DFT results

Q: What does DFT (r2SCAN) give for a Lu$_\text{Ti}$ center (11-fold site) in Ti$_{2}$Sn (space group P6$_{3}$/mmc) (dopant: Lu, 4.17%) (remark: doubtful: the average over energy may be far from the value at the Fermi level itself, and can even change the other way)?
A: The density of states N(E) averaged over approximately E$_{F}$ ± 0.4 eV is 0.815 states/eV per atom.

Q: What does DFT-PBEsol give for LaY$_{3}$Ru$_{4}$Pb$_{4}$Si$_{4}$ (space group Cm)?
A: The density of states N(E) averaged over approximately E$_{F}$ ± 0.4 eV is 0.402 states/eV per atom and the ΔH$_{mix}$ relative to LaRuPbSi (P21/m) and YRuPbSi (P21/m) is 5.144 meV per atom.

Q: What does r2SCAN+SOC give for a Ta$_\text{Y}$ center in MgYAg$_{6}$ (space group C2/m) (1 out of 4)?
A: The density of states N(E) averaged over approximately E$_{F}$ ± 0.4 eV is 0.345 states/eV per atom.

Q: What does DFT (r2SCAN) give for Zr substituting for Sn in Ba2SnBiO6 (space group Fm-3m) (1 in 4)?
A: The density of states N(E) averaged over approximately E$_{F}$ ± 0.4 eV is 0.147 states/eV per atom.

Task: estimate the DFT-PBEsol result for Cd substituting for Ga in Ba2PtPdGa6 (space group R-3m) (1 in 18).
Answer: density of states N(E) averaged over approximately E$_{F}$ ± 0.4 eV 0.321 states/eV per atom

Q: What does WC give for a neutral V vacancy in NbV2C2 (space group R-3m) (35-atom cell)?
A: The density of states N(E) averaged over approximately E$_{F}$ ± 0.4 eV is 0.541 states/eV per atom.

Task: estimate the DFT (r2SCAN) result for a B$_\text{i}^{0}$ center in Mg$_{12}$PdIn$_{3}$ (space group P4/mmm) (simulation box of 32 atoms).
Answer: density of states N(E) averaged over approximately E$_{F}$ ± 0.4 eV 0.382 states/eV per atom

Task: estimate the v2-sregTM result for a neutral C vacancy (next to 6 V) in TiVInC (space group P-3m1) (32-atom cell).
Answer: density of states N(E) averaged over approximately E$_{F}$ ± 0.4 eV 0.507 states/eV per atom

Task: estimate the hybrid DFT (HSE06) result for a C$_\text{i}^{0}$ center in TaW$_{2}$MoSi$_{8}$ (space group C2/m) (simulation box of 36 atoms).
Answer: density of states N(E) averaged over approximately E$_{F}$ ± 0.4 eV 0.161 states/eV per atom

Q: What does hybrid DFT (HSE06) give for a Fe$_\text{Co}$ center in Co$_{2}$PtPdSi$_{2}$ (space group P4mm) (dopant: Fe, 25%)?
A: The density of states N(E) averaged over approximately E$_{F}$ ± 0.4 eV is 0.190 states/eV per atom, the spin polarization P close to the Fermi level is -48.00 %, the net spin magnetic moment per cell is 4.538 Bohr magnetons and the highest spin moment of any atom is 2.909 Bohr magnetons.

Task: estimate the DFT-PBEsol result for a W$_\text{Zr}$ center in Zr$_{2}$Fe$_{2}$In (space group P4/mbm) (1 out of 12).
Answer: density of states N(E) averaged over approximately E$_{F}$ ± 0.4 eV 0.953 states/eV per atom, spin polarization P close to the Fermi level -21.03 %, net spin magnetic moment per cell 15.03 Bohr magnetons and highest spin moment of any atom 1.596 Bohr magnetons

Q: What does hybrid DFT (HSE06) give for a V$_\text{Zr}^{0}$ center in ZrTi$_{4}$N$_{2}$ (space group R$\bar{3}$m) (simulation box of 28 atoms)?
A: The density of states N(E) averaged over approximately E$_{F}$ ± 0.4 eV is 0.583 states/eV per atom.

Q: What does DFT-PBEsol give for Si substituting for Ga in Fe2NiGa (space group I4/mmm) (1 in 9)?
A: The density of states N(E) averaged over approximately E$_{F}$ ± 0.4 eV is 0.819 states/eV per atom, the spin polarization P close to the Fermi level is -16.34 %, the net spin magnetic moment per cell is 39.99 Bohr magnetons and the highest spin moment of any atom is 2.177 Bohr magnetons.

Task: estimate the r2SCAN+SOC result for a Ga$_\text{Si}$ center in Ca$_{3}$Co$_{4}$Si$_{4}$ (space group I$\bar{4}$2m) (1 out of 12).
Answer: density of states N(E) averaged over approximately E$_{F}$ ± 0.4 eV 0.547 states/eV per atom

Q: What does rVV10 give for a Ca$_\text{Bi}$ center (site 2 of 2) in Bi$_{3}$Se$_{4}$ (space group R$\bar{3}$m) (1 out of 12)?
A: The density of states N(E) averaged over approximately E$_{F}$ ± 0.4 eV is 0.347 states/eV per atom.

Task: estimate the hybrid DFT (HSE06) result for HfZrMoN$_{3}$ (space group P6$_{3}$mc).
Answer: density of states N(E) averaged over approximately E$_{F}$ ± 0.4 eV 0.383 states/eV per atom